r²SCAN+U+rVV10 predicts that Cr(HF$_{2}$)$_{3}$ [R-3, No. 148] (remark: the magnetic order is undecided) has a net magnetization of 0.3 μB per atom.

r²SCAN+rVV10 gives Li2TeO4 [Pbcn] a net magnetization of 0.0 μB per atom.

r²SCAN gives Tl$_{2}$Ti$_{2}$O$_{7}$ [Fd-3m, No. 227] a net magnetization of 0.0 μB per atom.

GGA-PBEsol gives Hf3Zr2Hg2C2N2 [R-3m] a net magnetization of 0.0 μB per atom.

r²SCAN predicts that MnFe6Co [R-3m] has a net magnetization of 2.7 μB per atom.

r²SCAN gives Cd$_{4}$O(PO$_{4}$)$_{2}$ [P2$_{1}$/c, No. 14] a net magnetization of 0.0 μB per atom.

r²SCAN gives Ti$_{2}$TaMo$_{3}$Ru [Pnma, No. 62] a net magnetization of 0.0 μB per atom.

r²SCAN gives Cu$_{2}$CdGeTe$_{2}$S$_{2}$ [C2, No. 5] a net magnetization of 0.0 μB per atom.

r²SCAN predicts that Si$_{2}$AsPCl$_{2}$ [P3, No. 143] has a net magnetization of 0.0 μB per atom.

r²SCAN predicts that Mg$_{2}$CdF$_{6}$ [P4$_{2}$/mnm, No. 136] has a net magnetization of 0.0 μB per atom.

r²SCAN+rVV10 gives LaIr$_{4}$Sn$_{3}$Sb$_{9}$ [R3, No. 146] a net magnetization of 0.0 μB per atom.

r²SCAN+rVV10 gives AgMg2GaTe4 [I-42m] a net magnetization of 0.0 μB per atom.

r²SCAN predicts that Sc$_{12}$Co$_{6}$Sn [Im-3, No. 204] has a net magnetization of 0.0 μB per atom.

r²SCAN predicts that Ba$_{2}$GaSbO$_{6}$ [Fm-3m, No. 225] has a net magnetization of 0.0 μB per atom.

r²SCAN predicts that MgZnSnO$_{4}$ [I-42d, No. 122] has a net magnetization of 0.0 μB per atom.

r²SCAN gives Ac$_{3}$AlTe$_{6}$ [Cmc2$_{1}$, No. 36] a net magnetization of 0.0 μB per atom.

r²SCAN+rVV10 predicts that HfTaOs$_{2}$ [Fm-3m, No. 225] has a net magnetization of 0.0 μB per atom.

r²SCAN gives Nd2Ir2O7 [R-3] (remark: 4f moments left out) a net magnetization of 0.0 μB per atom.

r²SCAN predicts that Ta$_{3}$Cd$_{2}$C$_{2}$ [R-3m, No. 166] has a net magnetization of 0.0 μB per atom.

r²SCAN gives Re$_{5}$CN [P-3m1, No. 164] a net magnetization of 0.0 μB per atom.

r²SCAN gives Zr$_{8}$C$_{7}$O$_{2}$ [P-3m1, No. 164] a net magnetization of 0.0 μB per atom.

r²SCAN predicts that VCuSi [P4/nmm, No. 129] has a net magnetization of 0.0 μB per atom.

r²SCAN gives YBi3Mg10O16 [P1] a net magnetization of 0.0 μB per atom.

r²SCAN+U gives Ni$_{9}$O$_{14}$ [P-1, No. 2] a net magnetization of 0.3 μB per atom.

r²SCAN gives Na$_{2}$BaCrO$_{5}$ [I4/mcm, No. 140] (remark: the magnetic order is undecided) a net magnetization of 0.0 μB per atom.

GGA-PBEsol predicts that Lu$_{2}$O$_{2}$Te [P2$_{1}$/m, No. 11] has a net magnetization of 0.0 μB per atom.

r²SCAN predicts that LaMo$_{6}$Se$_{4}$S$_{4}$ [P1, No. 1] has a net magnetization of 0.0 μB per atom.

r²SCAN gives NaLiS [P4/nmm, No. 129] a net magnetization of 0.0 μB per atom.

r²SCAN gives monoclinic Ba10CuB5N12 [C2/m] a net magnetization of 0.0 μB per atom.

r²SCAN predicts that ZnInGaSnN4 [P-421m] has a net magnetization of 0.0 μB per atom.

r²SCAN gives RbSr$_{2}$GdSn$_{12}$O$_{16}$ [P1, No. 1] (remark: the magnetic order is undecided) a net magnetization of 0.2 μB per atom.

r²SCAN gives LiMg$_{2}$Ni$_{3}$Al$_{2}$ [P4/mmm, No. 123] a net magnetization of 0.0 μB per atom.